Crystal & Symmetry & System & Theory & Remark & Result & measured \\
\hline
orthorhombic ordered Mo$_{0.5}$W$_{0.5}$Co$_2$Ni & Cmmm & +2.4% equibiaxial strain in (010) & HSE06 & - & density of states within about 0.2 eV of the Fermi energy 0.543 states/eV per atom; strain energy 14.27 meV atom⁻¹; average in-plane normal stress (+ tensile, − compressive) 7.965 GPa & - \\
tetragonal Al$_5$RhZr & P4/mmm & -0.8% equibiaxial strain in (100) & vdW-DF3-opt2 & - & density of states within about 0.2 eV of the Fermi energy 0.328 states/eV per atom; strain energy 1.895 meV atom⁻¹; average in-plane normal stress (+ tensile, − compressive) -2.203 GPa & - \\
tetragonal Tl$_2$Fe$_3$Ti & P4/mmm & - & r2SCAN-L & doubtful & density of states within about 0.2 eV of the Fermi energy 0.582 states/eV per atom; spin polarization near E$_F$ -39.97 %; highest spin moment of any atom 2.706 μ_B & - \\
FeRh2Ga3 & P4/mmm & - & HSE06 & - & density of states within about 0.2 eV of the Fermi energy 0.180 states/eV per atom; modulus of rigidity (Hill average) 104.9 GPa; Hill-averaged Young's modulus 270.1 GPa; C$_{11}$ 347.9 GPa; C$_{12}$ 142.6 GPa; C$_{13}$ 140.9 GPa & - \\
tetragonal Ga$_4$NiLa$_2$Ge$_2$ & I4/mmm & - & r2SCAN & - & density of states within about 0.2 eV of the Fermi energy 0.458 states/eV per atom & - \\
tetragonal GaFeMo$_2$N & P4/mmm & constrained to the Cr$_2$FeGaN lattice & LDA & doubtful: a control may not isolate what it is meant to, or may not be quite as described & density of states within about 0.2 eV of the Fermi energy 0.607 states/eV per atom; spin polarization near E$_F$ -30.54 %; highest spin moment of any atom 1.217 μ_B & - \\
Pt5AuP & P4/mmm & - & SCAN & - & density of states within about 0.2 eV of the Fermi energy 0.673 states/eV per atom & - \\
cubic niobium & Fd-3m & - & BLYP & - & density of states within about 0.2 eV of the Fermi energy 1.163 states/eV per atom; modulus of rigidity (Hill average) 35.82 GPa; Hill-averaged Young's modulus 99.82 GPa; C$_{11}$ 201.6 GPa; C$_{12}$ 133.5 GPa; C$_{44}$ 37.02 GPa & Nb (bcc, Im-3m): shear modulus = 37.5 GPa, Young's modulus = 103 GPa (298 K) \\